AuAg4Al (No. 65), V(Ag)× center (site 1 of 2), supercell size: 36 atoms, reference: pure elements
functional: GGA-PBEsol
ΔE_f: 0.83 eV

CsKZn2As2 (P-3m1), (11-20) surface, 6.3 Å film
functional: HSE
ionization energy: 4.02 eV